- CO adsorbed on bare TiN(111), ending in Ti, coverage 1.08 per nm², intact: r²SCAN+rVV10 (remark: the slab's magnetism is unchecked; the slab's magnetism is probably much exaggerated) minimum O-Ti distance between adsorbate O and surface Ti 2.13 Å, minimum C-Ti distance between adsorbate C and surface Ti 1.98 Å, largest change in carbon-oxygen bond length on adsorption 0.227 Å